With DFT-HSE06, we obtain for amorphous InGaZnO4 (cooled at 270 K/ps) (remark: a learned potential made the glass; this method's gaps are too narrow, to judge by measurements; larger cells give narrower gaps) a computed band gap counting localised tail states as part of the bands of 2.42 eV.
With r²SCAN with HSE06 band edges, we obtain for a substitutional Si impurity at the O site (SiO) in ferroelectric lithium niobate (remark: the host's gap is unsure) a trap level Et − Ev (+4/+2) of 4.12 eV and a trap depth Ec − Et (+4/+2) of 0.91 eV.
With DFT-HSE06, we obtain for amorphous gallium zinc oxide (2:1 Ga:Zn) with one O replaced by N (on a fourfold-coordinated O site with Ga (1.85, 1.92 Å) and Zn (2.20, 2.24 Å) neighbors in the defect-free host) (remark: a learned potential made the glass; not checked against measurements, and a related check on crystals missed; one site in one model; may include the glass's own relaxation) a trap level Et − Ev (+1/-1) of 1.79 eV.
With ωB97M-V//ωB97X-D3(BJ), we obtain for gaseous Si(GeH3)F2 (name: difluoro(germyl)silicon) (remark: not checked against measurements) an adiabatic EA of 2.21 eV.
With transition-state theory on r²SCAN+rVV10, we obtain for the etch step (*O)2SiF2 + PF5(g) → (*O)SiF3 + *OPF4 (PF5 breaking the Si-O back bond; once the site has reacted with 1 HF) on α-cristobalite SiO2(101) at a single-silanol coverage of 4.9 groups/nm² (simulation cell of 1.63 nm²) (remark: this method missed its lab check on barriers; a barrierless path may exist) a log10 reaction rate (s⁻¹ per free site, from gas, 1 Torr, 25 °C) of -21.0, a log10 reaction rate (s⁻¹ per free site, from gas, 1 Torr, 250 °C) of -12.5, a log10 reaction rate (s⁻¹ per free site, from gas, 1 Torr, 600 °C) of -7.8, a log10 of the rate constant in s⁻¹ for reaction from the adsorbed state at 25 °C of -15.3, a log10 of the rate constant in s⁻¹ for reaction from the adsorbed state at 250 °C of -4.7 and a log10 of the rate constant in s⁻¹ for reaction from the adsorbed state at 600 °C of 0.9.
With PBE0-D3(BJ) on r²SCAN+rVV10 geometries, we obtain for the reaction Si-C + H2O → Si-OH + H-C of one molecule with one Si-C bond in amorphous organosilica (SiCOH) with a quarter of its siloxane linkages replaced by Si-CH2-Si (represented by Si32C16O48H32) (a single typical 1.87 Å bond between the attacked Si (bound to 2 O, 2 C) and the leaving C (bound to 2 H, 2 Si, angles to the bond 108°, 108°, 120°)) (remark: the glass is a bond-switching model) a computed zone-center band gap of the bare supercell before adding the molecule of 7.01 eV, a computed zone-centre energy gap of the cell before the neighbouring molecule reacts of 7.05 eV, a computed Eg (Γ point, TS) of 6.94 eV and a computed band gap Eg of the simulation cell (Γ point, product) of 6.92 eV.
Calculations on the reaction AlHMe2 → AlMe2* + H* (dissociative adsorption) on clean Mo(110) (A = 1.12 nm² per surface cell) with r²SCAN+rVV10 yield a transition-state interatomic distance of the Al–H bond broken in the reaction of 2.08 angstrom and a lower bound on the imaginary frequency of the transition state of 403 1/cm.
With DFT-r2SCAN, we obtain for Au on Si's site in 3C-SiC (space group F-43m) (remark: the spin is unsure) a number of unpaired electrons in the +1 charge state of 2, a number of unpaired electrons in the 0 charge state of 3, a number of unpaired electrons in the -1 charge state of 2, a m_loc(Au), q = +1, PAW-sphere projection of 0.36 Bohr magnetons, a m_loc(Au), q = 0, PAW-sphere projection of 0.54 Bohr magnetons and a m_loc(Au), q = -1, PAW-sphere projection of 0.39 Bohr magnetons.
Calculations on the surface step Pt(CH3)2* + O* → Pt(CH2)(CH3)* + OH* on the (111) face of platinum with harmonic transition-state theory on r²SCAN+rVV10//rev-vdW-DF2 (remark: the same calculation in rev-vdW-DF2 missed its lab check on barriers) yield a log10 of the forward rate constant in s⁻¹ at 200 °C, per site at unit coverages of 0.6, a log10 of the forward rate constant in s⁻¹ at 300 °C, per site at unit coverages of 2.6, a log10 of the forward rate constant in s⁻¹ at 400 °C, per site at unit coverages of 3.9 and a log₁₀(k_−1/s⁻¹), reverse step, per site with θ = 1 for each reacting adsorbate, T = 300 °C of 0.4.
With optB88-vdW//r²SCAN+rVV10, we obtain for the reaction Ru(tmm)(CO)3 → Ru(tmm)(CO)3* (between the inhibitors; Ru(tmm)(CO)3 = tricarbonyl(trimethylenemethane)ruthenium) at a full inhibitor layer of ethanol (bound by EtOH → C2H5O* + ½ H2; 5.7 per nm²), less one molecule per cell, on clean Ru(0001) (A = 1.57 nm² per cell) (remark: not checked against measurements; the inhibitors move aside, over an unknown barrier; the top may be a constrained point on the way into the layer) a transition-state energy relative to the separated reactants of 0.05 eV and a ΔE‡ (from the adsorbed state) of 0.58 eV.
With PBEsol on rescaled r²SCAN geometries, we obtain for a free-standing 0.81 nm diameter [111] nanowire of IrAl (space group Pm-3m) (20 atoms per repeat, as Al10Ir10) (remark: this method missed its lab check on elements' work functions) a work function of 4.80 eV.
Calculations on scission of surface-bound CH3OH into surface-bound CH3 and OH on Rh(111) predosed with Cl to 6.0 atoms/nm² (in-plane cell area 1.01 nm²) with rev-vdW-DF2 (remark: this method missed its lab check on clean surfaces' barriers) yield an Ea from the adsorbed reactant of 1.84 eV, an activation barrier for the back reaction starting from separately adsorbed products of 1.53 eV, a transition-state level on the energy profile, with the gas-phase reactant as zero of 1.09 eV and a transition-state destabilization relative to the clean surface, both energies referenced to the gas (positive = less stable) of -0.09 eV.
With transition-state theory on r²SCAN+rVV10, we obtain for one Xe atom in amorphous silicon oxycarbide with 9% C and no H (modelled as Si42C10O64) (at one cell's bottleneck, in a ring of 9 Si and 9 O atoms, centred 2.46 Å from the nearest atom of the undisturbed glass, closest contact Xe to O 2.73 Å) (remark: not checked against measurements; the glass is a bond-switching model; uncertain by an order of magnitude or more; a real film may be far more permeable) a base-10 logarithm of the gas permeability of that cell in mol/(m·s·Pa) at 200 °C in the dilute limit of -30.8, a base-10 logarithm of the gas permeability of that cell in mol/(m·s·Pa) at 400 °C in the dilute limit of -25.9 and a base-10 logarithm of the gas permeability of that cell in mol/(m·s·Pa) at 900 °C in the dilute limit of -21.0.
With RPBE ΔSCF on r²SCAN+rVV10 geometries, we obtain for an As atom (bonded to 3 H, and to Ni of the surface) of intact adsorbed AsH3 on clean (110)-oriented NiAl surface (surface concentration Γ = 1.08 nm⁻²) (remark: not checked against measurements; at best metastable, as a reacted form is lower) an EB(As 3d5/2) + Φ(adsorbate-free surface) − EB(As 3d5/2 of As bonded to 3 H in gas-phase AsH3) of -1.70 eV.
Calculations on gaseous Ni(NMe2)2 (name: bis(dimethylamido)nickel) with r²SCAN-D4//ωB97X-D3(BJ) (remark: not checked against measurements; a ground state's spin is unsure) yield a VIE of 6.56 eV, an adiabatic ionization energy (AIE) of 6.53 eV, an E(neutral) − E(anion) with both at the neutral equilibrium geometry of 1.12 eV and an adiabatic EA of 1.20 eV.
Calculations on Al-doped monoclinic HfO2 (P21/c) with Al on 12.5% of cation sites and charge-compensating vacancies on 3.12% of O sites (on a (001) polar-phase template at +2% epitaxial strain, in its own energetically favored orientation, one Hf28Al4O62 quasirandom configuration) with DFT-r2SCAN (remark: not checked against measurements) yield a shortest axis of the pseudocubic unit cell of 5.054 angstrom, a middle pseudocubic lattice parameter of 5.082 angstrom and a longest pseudocubic lattice parameter of 5.383 angstrom.
With PBE0-D3(BJ), we obtain for gaseous [B(iPr)3]2 an electric dipole moment of 0.00 D, a HOMO level of -7.46 eV, a computed E_gap (HOMO-LUMO) of 6.92 eV, a zero-point energy (ZPE) of 1500.4 kJ/mol, a S° at T = 298 K of 798 J/(mol K) and an ω of the strongest IR band (harmonic) of 3030 1/cm.
Calculations on Co interstitial inside the layer of free-standing monolayer 2H-MoTe2 with DFT-HSE06 (remark: the defect holds the carrier little better than the perfect sheet does; such values missed their lab check) yield a trap level Et − Ev (-1/-2) of 1.94 eV, a trap depth Ec − Et (-1/-2) of -0.37 eV and a CTL (-1/-2) w.r.t. vacuum of -3.28 eV.
Calculations on a substitutional Re impurity at the Al site (ReAl) in wurtzite aluminum nitride (q = +2, spin state 2S = 2) with DFT-PBEsol yield a shortest Re–N distance around Re (×3) of 1.92 angstrom, a Re–N bond-stretching force constant (3 nearest N neighbours) of 18.4 eV/Å², a distance between Re and its 4th closest N neighbour of 1.98 angstrom and a spring constant along the line from rhenium to the 4th closest nitrogen atom of 12.9 eV/Å².
With RPBE, we obtain for a 4-atom Mn cluster on bare TiN(111), ending in Ti (unreacted with the surface) (remark: the same calculation in r2SCAN+rVV10 missed its lab check; the slab's magnetism may be an artefact) an energy of the heaped or upright form less the flat-lying form of 1.20 eV.
With PBEsol on rescaled r²SCAN geometries, we obtain for vacancy-trapped oxygen in Hf (hafnium) (space group P6_3/mmc, no. 194) (remark: not checked against measurements; a site further from the vacancy may bind it more) a log₁₀(N_vac/N_host) for a trapped O fraction of 0.5 at T = 100 °C of -1.5, a log₁₀(N_vac/N_host) for a trapped O fraction of 0.5 at T = 400 °C of -1.2 and a log₁₀(N_vac/N_host) for a trapped O fraction of 0.5 at T = 800 °C of -1.0.
Calculations on a superlattice of alternating rutile TiO2 and HfO2 layers in the (100) orientation (2 and 2 cation planes in turn, stress-free, space group Pc, the ideal rutile cell's axes, single domain at 0 K and fixed strain) with DFT-PBEsol (remark: the same calculation in r2SCAN+rVV10 missed its lab check; the cell is polar, so this may be a frozen ferroelectric's response; undoped rutile TiO2 comes out much too soft) yield a minimum principal static relative permittivity of 32.1, a principal static dielectric constant ε2 (ε1 ≤ ε2 ≤ ε3) of 37.9 and a largest principal static dielectric constant of 43.6.
Calculations on the gas-phase silylation InCp + SiH4 → In(SiH3) + CpH with ωB97X-D3(BJ) yield a newly formed In–Si bond distance in product 1 of 2.68 angstrom, a MBO of the newly formed In–Si bond in product 1 of 0.84, a Hirshfeld charge of In in the first product of 0.24 e, a H-C distance (new bond, second product) of 1.11 angstrom and a Mayer bond order of the new H-C bond in the second product of 0.92.
Calculations on a Zn atom (bonded to 4 O; 3.85 Å from the defect) at an O vacancy (charge +2; the missing O was bonded to 1 Ga and 2 Zn; nearest metals Zn at 1.9 Å, Ga at 2.4 Å, Zn at 2.5 Å, Ga at 2.8 Å and Zn at 3.6 Å) in In-Ga-Zn oxide (amorphous, 1:3:6 metal atomic ratio) with DFT-r2SCAN (remark: not checked against measurements; a learned potential made the glass; without the cell's charged background, about 0.2 eV higher per unit of positive charge; with the core hole its sign may differ) yield an initial-state Zn 1s binding energy relative to the average for zinc in the defect-free film of -0.11 eV and a ΔEB(Zn 1s, initial state) with respect to the same site in the defect-free cell of -0.01 eV.